crystal & method & remark & result \\
\hline
Ti adatom on free-standing monolayer 2H-MoS$_2$ & r2SCAN+rVV10 & not checked against measurements & formation energy when neutral (from hcp Ti) 1.81 eV \\
Zr on W's site in free-standing monolayer 2H-WS2 & rev-vdW-DF2 & a lower bound, as the guest's own compounds aren't counted; not checked against measurements & formation energy when neutral (W-rich, with Zr from hcp Zr) -0.43 eV; formation energy when neutral (S-rich, with Zr from hcp Zr) -2.92 eV \\
Zn replacing B next to a vacant N site in a free-standing h-BN monolayer & r2SCAN+rVV10 & not checked against measurements & formation energy when neutral (from hcp Zn, α-B and N2 gas) 8.08 eV \\
Ru substituting for W in free-standing monolayer 2H-WSe$_2$ & rev-vdW-DF2 & not checked against measurements & formation energy when neutral (from hcp Ru and bcc W) 1.98 eV \\
OH on Te's site in free-standing monolayer 2H-MoTe2 & HSE06 & the same atoms are lower as another defect; not checked against measurements & formation energy when neutral (from O2 gas, H2 gas and solid Te) -0.80 eV \\
substitutional defect Bi_Sn in an unsupported 1T-SnS$_2$ sheet one monolayer thick & rev-vdW-DF2 & a lower bound, as the guest's own compounds aren't counted; not checked against measurements & formation energy when neutral (Sn-rich, with Bi from solid Bi) 1.31 eV; formation energy when neutral (S-rich, with Bi from solid Bi) 0.20 eV \\
Pt substituting for Se in free-standing monolayer 2H-MoSe$_2$ & HSE06 & a hybrid suits the metal reservoir poorly; not checked against measurements & formation energy when neutral (from fcc Pt and solid Se) 2.71 eV \\
Nb on Pt's site in free-standing monolayer 1T-PtSe2 & HSE06 & a hybrid suits the metal reservoir poorly; a lower bound, as the guest's own compounds aren't counted; not checked against measurements & formation energy when neutral (Pt-rich, with Nb from bcc Nb) -0.53 eV; formation energy when neutral (Se-rich, with Nb from bcc Nb) -2.08 eV \\
an adatom of Ti on free-standing monolayer 1T-ZrSe2 & HSE06 & depends on the cell's size; not checked against measurements & formation energy when neutral (from hcp Ti) 0.41 eV \\
OH on an outer site of N in free-standing monolayer MoSi2N4 & rev-vdW-DF2 & not checked against measurements & formation energy when neutral (from O2 gas, H2 gas and N2 gas) -0.08 eV \\